We ran BEEF-vdW on aluminum at the gold position in Au₄Ti (I4/m) (4.17% Al doping) (remark: doubtful: the average over energy may be far from the value at the Fermi level itself, and can even change the other way) and found that its density of states within about 0.4 eV of the Fermi energy is 0.778 states/eV per atom. We ran optB88-vdW on Bi substituting for W (site 3 of 3) in HfW3N2 (P4mm) (16.7% Bi) and found that its density of states within about 0.4 eV of the Fermi energy is 0.418 states/eV per atom. We ran LDA on iron at the manganese position in Mn₄MoV (F4̄3m) (1 of 16 replaced) and found that its density of states within about 0.4 eV of the Fermi energy is 1.431 states/eV per atom. When magnesium at the zinc position (next to 12 Zn) in PdZn₇ (Fm3̄m) (1 of 28 replaced) is calculated with GGA-PBEsol, the density of states within about 0.4 eV of the Fermi energy is 0.259 states/eV per atom. When neutral ruthenium on the aluminum site in AlCoRu (F4̄3m) (24-site supercell) is calculated with r2SCAN+rVV10, the density of states within about 0.4 eV of the Fermi energy is 0.622 states/eV per atom, the spin polarization around the Fermi energy is -26.02 %, the total spin moment ms of the cell is 21.59 μB and the maximum spin magnetic moment on a single atom is 2.132 μB. We ran r2SCAN+SOC on N substituting for C (site 2 of 4) in Ta2TiC3 (Pmmm) (16.7% N) and found that its density of states within about 0.4 eV of the Fermi energy is 0.320 states/eV per atom. When AsP₂Sb₃Sc₆ (C2/m) is calculated with BEEF-vdW, the density of states within about 0.4 eV of the Fermi energy is 0.239 states/eV per atom. When Ge₄Zr₅ (P6₃/mcm) is calculated with HISS, the density of states within about 0.4 eV of the Fermi energy is 0.364 states/eV per atom. We ran r²SCAN on a neutral manganese vacancy in MnRh₂Zr (P4/mmm) (32-site supercell) (remark: not the ground state) and found that its density of states within about 0.4 eV of the Fermi energy is 0.307 states/eV per atom, its spin polarization around the Fermi energy is -15.10 % and its total spin moment ms of the cell is 33.62 μB. We ran GGA-PBEsol on Ca2IrCuN (P4/mmm) and found that its density of states within about 0.4 eV of the Fermi energy is 0.362 states/eV per atom. We ran r2SCAN+SOC on Sc3ZrO (Cm) and found that its density of states within about 0.4 eV of the Fermi energy is 1.027 states/eV per atom. When chlorine at the oxygen position (site 1 of 2) in paramelaconite (Cu₄O₃) (1 of 12 replaced) is calculated with rev-vdW-DF2, the density of states within about 0.4 eV of the Fermi energy is 0.510 states/eV per atom, the spin polarization around the Fermi energy is -3.41 %, the total spin moment ms of the cell is 1.756 μB and the maximum spin magnetic moment on a single atom is 0.147 μB.